Mn3Fe3(PO4)4 (P21)
functional: r2SCAN+U
average QTAIM charge of Mn: 1.59 e
average QTAIM charge of Fe: 1.53 e
average QTAIM charge of P: 3.88 e
average QTAIM charge of O: -1.55 e

WRh₂Pt (Ama2, #40)
functional: r2SCAN meta-GGA
average QTAIM charge of W: 1.22 e
average QTAIM charge of Rh: -0.29 e
average QTAIM charge of Pt: -0.65 e